Crystal; Space group; Case; Method; Remark; ΔE_f [eV per atom]
BaSbSe2F; P21/c, no. 14; 2D sheet, 1 layer; rev-vdW-DF2; doubtful: it includes the strain energy of another functional's geometry; -1.71